First-principles data

transition-state theory on optB88-vdW//r²SCAN+rVV10 gives the reaction O-H* + MoOF4 → O-MoOF3* + HF at a full inhibitor layer of bis(dimethylamino)dimethylsilane (bound by SiMe2(NMe2)2 + H* → SiC4H12N* + C2H7N; 2.1 per nm²), less one molecule per cell, on non-crystalline SiO2 with 4.1 surface OH groups per square nanometer (1.45 nm² periodic slab, gas held at 10 Pa) (remark: not checked against measurements; one patch of a glass that a learned potential made; the reference layer relaxed to a lower form; the slab has a lower form; with estimated vibrations) a log10 of the net rate per site in s⁻¹, ignoring competing reactions (250 °C) of -0.3, a log10 of the net rate per site in s⁻¹, ignoring competing reactions (400 °C) of -0.4 and a log10 of the net rate per site in s⁻¹, ignoring competing reactions (550 °C) of -0.4.